Calculated properties

murdochite-type Ni6MnO8 by r2SCAN+U → formation energy from the elements -1.37 eV per atom
monoclinic Co5Ga (#12) by r2SCAN meta-GGA → γ (most stable face and termination) 1.77 J/m², work function ϕ of the energetically favoured termination of the easiest-to-form crystal face 4.64 eV
MgAg6Zn6 (Immm), (101) surface by r2SCAN meta-GGA → surface energy γ 1.03 J/m²
rhombohedral (CS2)(S12) (#166) by r2SCAN+rVV10 → incompressibility 12 GPa
monoclinic Cs2HgIBr3 (011) (#11) by r2SCAN meta-GGA → surface energy γ 0.09 J/m²
tetragonal CaIr4Zn8 (#139), neutral V_Zn by r2SCAN meta-GGA → vacancy-induced change in total magnetic moment 0.00 Bohr magnetons
hexagonal Ba2SrI6 (#189) by r2SCAN+rVV10 → elastic shear modulus 13 GPa, Young modulus 33 GPa
tetragonal Sc4TaRu5 (#123) by r2SCAN+rVV10 → elastic shear modulus 80 GPa, Young modulus 208 GPa
trigonal Na2Al2O(BO3)2 (0001) (#163) by r2SCAN meta-GGA → VBM depth below vacuum 5.50 eV
monoclinic FeCo3B4 (012) (#6) by r2SCAN meta-GGA (remark: on the FeCoB2 side of (012), O next to Fe, H to B, Co and Fe) → kinetic barrier to dissociation of surface-bound H2O with the r2SCAN meta-GGA 1.12 eV, activation barrier Ea for dissociative adsorption of H2O(g) calculated with the r2SCAN functional 0.47 eV, r2SCAN TS energy for H2O dissociation relative to the gas-phase molecule and clean surface 0.472 eV
triclinic Zn8GeSi7Sb4As12 (#1) by r2SCANh → calculated Eg^SOC 1.34 eV, ρ_calc 4.94 g/cc, ΔE vs. competing phases 36 meV/atom
monoclinic Cd2Pb2Sb3 (#12) by r2SCAN+rVV10 → ρ_calc 7.98 g/cc, ΔE vs. competing phases 21 meV/atom, atomization energy per atom 2.52 eV per atom
rhombohedral Mg4ZnSe5 (#160), neutral V_Zn by r2SCAN meta-GGA → vacancy-induced change in total magnetic moment 0.00 Bohr magnetons
trigonal HgGeTe (01-11) (#156) by r2SCAN+rVV10 → surface energy γ 0.37 J/m²
CsGeTaS5 (P-1) by G0W0@r2SCAN (with r2SCAN's spin-orbit coupling added) → calculated G0W0+SOC direct band gap 2.26 eV, calculated offset of the smallest direct gap above the band gap in G0W0 with SOC 0.00 eV
rhombohedral Rb4HgP2 (#166) by HSE06 hybrid DFT → calculated energy band gap 1.39 eV